Calculated properties

With DFT-r2SCAN, we obtain for N_O in amorphous Ga-Zn oxide (Ga:Zn = 2:1) (mean over sites, Fermi level at the conduction band minimum, against ½N2 and ½O2) (remark: a learned potential made the glass; not checked against measurements, and a related check on crystals missed) an E_form, charge state +1 of 5.86 eV and an E_form, charge state -1 of 3.49 eV.